Formula & System & Theory & Remark & Result \\
\hline
N_O defect near the interface between amorphous SiO2 and the amorphous InGaZnO4 beneath it & 6.5 Å into the amorphous InGaZnO4 from interface 1, at a site bonded to 1 Ga + 1 In + 1 Zn & HSE06 & one site in one model; includes a wider rearrangement of the stack; a lower state of another sort isn't counted; not converged with the cell's size; an unsure charge correction; this method missed its lab check & transition level above valence band of amorphous InGaZnO4 (+5/+4) 1.61 eV; transition level below conduction band of amorphous InGaZnO4 (+5/+4) 1.02 eV; transition level above valence band of amorphous SiO2 (+5/+4) 1.96 eV; transition level below conduction band of amorphous SiO2 (+5/+4) 5.51 eV \\
an Al vacancy near the interface of amorphous Al2O3 on amorphous InGaZnO4 & 1.8 Å into the amorphous Al2O3 from interface 1 & r²SCAN & one site in one model; one charge is only metastable; the glass itself may hold the carrier; includes a wider rearrangement of the stack; the same calculation in HSE06 missed its lab check & transition level above valence band of amorphous InGaZnO4 (-2/-3) -0.09 eV \\
V_O–Al complex (2 Al in place of 2 Hf adjacent to the vacancy) near the HfO2/InGaZnO4 interface (both amorphous) & 5.7 Å into the amorphous HfO2 from interface 1 & HISS & one site in one model; a metastable level in HSE06; the defect moves or rebonds away from this site; includes a wider rearrangement of the stack; involves a charge at which the stack's own anions bond to each other; the same calculation in HSE06 missed its lab check & transition level above valence band of amorphous InGaZnO4 (+3/+2) 2.44 eV \\